Simulation summary

formula  symmetry  functional  result
HfTi3P4  Pm-3m, #221  r2SCAN+rVV10+SOC  volume per atom 16 Å^3/atom
NiPd2Zn  Fm-3m, #225  r2SCAN+SOC  calculated bandgap energy 0.0 eV